- Ga₂AlNAs₂(010) surface (Cm, #8), 3.7 Å thin film: r2SCAN ionization potential 5.80 eV
- Ag₃BrI₂(010) surface (Imm2, #44), 20.2 Å thin film: LDA calculated smallest direct gap 1.252 eV